Calculated properties

AgAuPdSn [Pmn21] was studied in GGA-PBE, where its calculated band gap equals 0.00 eV.

Co6NiPd [Pmn21] (2 + 2 superlattice) was studied in EAM (force field), where its shear modulus (Hill average) equals 59.34 GPa, its Young's modulus (Hill average) equals 160.3 GPa, its Poisson's ratio (Hill average) equals 0.351, its longitudinal speed of sound in a polycrystal equals 5.290 km/s, its transverse speed of sound in a polycrystal equals 2.535 km/s and its elastic Debye temperature equals 374.2 K.

Within r²SCAN, AuCuPd [P2/m] ((1+1) SL) is found to have a density of states within about 0.4 eV of the Fermi level of 0.360 states/eV per atom.

Within r²SCAN, W4GeSi7 [Imm2] is found to have an energy of formation of -0.24 eV per atom.

Within r2SCAN+D3(BJ), a 2D slab of InGaSSe (bilayer, 180° twist, S on top of Ga) is found to have a calculated band gap of 1.66 eV.

Ti4CoNiCu2 [P21/m] ((2+2) SL) was studied in PET-OMat-S (machine-learned potential), where its shear modulus (Hill average) equals 57.99 GPa, its Young's modulus (Hill average) equals 152.4 GPa, its Poisson's ratio (Hill average) equals 0.314, its longitudinal speed of sound in a polycrystal equals 5.732 km/s, its transverse speed of sound in a polycrystal equals 2.983 km/s and its elastic Debye temperature equals 413.4 K.

Within GGA-PBE, ZnMnSeS [P3m1] (2 + 2 superlattice) is found to have a density of 4.176 g/cm³, a mean distance to the nearest neighbour of 2.429 Å, a lattice constant a of 4.011 Å, a lattice constant c of 13.20 Å, a mean distance from S to its 4 nearest neighbours of 2.414 Å and a mean distance from Se to its 4 nearest neighbours of 2.516 Å.

NbWMo2C2Si2 [P3m1] (1 + 1 superlattice) was studied in r²SCAN, where its density of states within about 0.4 eV of the Fermi level equals 0.499 states/eV per atom.